{"compound": "amorphous SiO₂ slab bearing 4.1 OH per square nanometer of surface", "system": "band of the O-H stretch of hydrogen-bonded OH bonded to Si (the higher in wavenumber of 2 such; 2 modes per cell) at the reacting site after the step O-SiHCl2* + H2O → O-SiHCl(OH)* + HCl (earlier: SiHCl3 binds at O-H and loses Cl as HCl), simulation cell of 1.5 nm²", "method": "r2SCAN+rVV10", "remark": "one small patch, and a learned potential made the glass; the product may have lower forms", "average bond length for the stretching mode [angstrom]": 0.979, "Cartesian harmonic force constant k coupling the two atoms along their bond [eV/Å²]": 41.6, "H···O hydrogen-bond length [angstrom]": 1.83}
{"compound": "MoBr₃ adsorbed on the Mo (321) facet", "method": "detailed balance with unit sticking on RPBE//rev-vdW-DF2", "remark": "the same calculation in rev-vdW-DF2 missed its lab check on binding energies; some starts fell apart, so it may be short-lived", "log10 k_des (s⁻¹) at 200 °C": -24.5, "log10 k_des (s⁻¹) at 300 °C": -17.1, "log10 k_des (s⁻¹) at 400 °C": -11.9}